Computed values

According to HSE, CuLi8 (space group I4/mmm) has a calculated bandgap energy of 0.00 eV.
According to MACE-MPA-0 (machine-learned potential), Mn2MoNiO6 (space group R3) has a mean atomic volume of 11.4 Å3/atom.
According to HSE, BeCdHgS3 (space group P3m1) has a calculated min. direct gap of 1.870 eV and a directionally averaged hole effective mass (harmonic mean) of 0.445 m0.
According to rSCAN, Co2TaTi (space group P4/mmm) (-4.5% uniaxial strain along [001]) has a near-Fermi-level density of states (DOS, window half-width ≈ 0.2 eV) of 1.120 states/eV per atom and a Fermi velocity averaged over the Fermi surface of 3.458 10⁵ m/s.
At the r²SCAN level, CaCuSbTe3 (space group P21/m) shows a mean atomic volume of 29.6 Å3/atom.
According to r²SCAN, RuGa2 (space group Fddd) (+0.5% biaxial strain in the (001) plane) has a calculated bandgap energy of 0.31 eV. In experiments on unstrained RuGa2 (Fddd), the band gap is 0.42 eV.
According to HSE06+BSE, C8H12P4 (space group P-1) has a binding energy E_b of the lowest-energy direct exciton of 1.565 eV.
At the HSE level, Sc3InAl2N6 (space group Amm2) shows a mean atomic volume of 10.6 Å3/atom.